Calculated properties

TPSS run on Al3B3N5As (space group P3m1, no. 156) finished: electronic DOS in a window of about ±0.4 eV centered on the Fermi energy = 0.161 states/eV per atom
PBE run on Li3Ga3NbO8 (space group R-3m) (remark: doubtful) finished: electronic DOS in a window of about ±0.4 eV centered on the Fermi energy = 0.244 states/eV per atom
PBEsol run on HfZr2NbO8 (space group P-4m2, no. 115), 4 GPa (remark: doubtful) finished: electronic DOS in a window of about ±0.4 eV centered on the Fermi energy = 0.250 states/eV per atom
PBE run on Hf5NbN6 (space group P-3m1, no. 164), +1% isotropic strain within the (0001) plane finished: electronic DOS in a window of about ±0.4 eV centered on the Fermi energy = 0.329 states/eV per atom, total energy per atom referenced to zero strain = 3.257 meV atom⁻¹, half-trace of the in-plane stress tensor (compression negative) = 4.593 GPa
r2SCAN+rVV10 run on ReSSe (space group P3m1, no. 156) finished: electronic DOS in a window of about ±0.4 eV centered on the Fermi energy = 0.810 states/eV per atom
PBEsol run on Mo5B2Si (space group I4/mcm), at 5 GPa finished: electronic DOS in a window of about ±0.4 eV centered on the Fermi energy = 0.610 states/eV per atom
RPBE run on W5Ge3 (space group P63/mcm), +2.25% biaxial strain in the (0001) plane finished: electronic DOS in a window of about ±0.4 eV centered on the Fermi energy = 0.721 states/eV per atom
LDA run on PtNi3Ge2Si2 (space group Pm, no. 6), uniaxial strain ∥ [010]: +1% finished: electronic DOS in a window of about ±0.4 eV centered on the Fermi energy = 0.299 states/eV per atom